First-principles data

| Compound | System | Theory | In-N bond length to the leaving ligand in the reactant [angstrom] | Total Wiberg-Mayer bond order to the leaving ligand | Relaxed force constant (1/compliance constant) of the scissile bond [N/m] | QTAIM charge of the leaving ligand in the reactant [e] | non-ZPE-corrected dissociation energy to fragments in their unrelaxed geometries [kJ/mol] |
|---|---|---|---|---|---|---|---|
| gas-phase reaction In(NEt2) → In + NEt2 | - | PBE0-D3(BJ) | 2.115 | 0.95 | 201 | -0.59 | 256 |
| gas-phase reaction InH3(py) → InH3 + pyridine | py: pyridine | PBE0-D3(BJ) | 2.360 | 0.37 | 71 | 0.09 | 97 |